Calculated properties

GFN1-xTB (tight binding) run on CuPt-ordered GaAlAs2 in R3m, -1.5% biaxial strain in the (0001) plane finished: energy relative to the unstrained cell = 4.241 meV/atom, mean in-plane stress, positive in tension = -2.021 GPa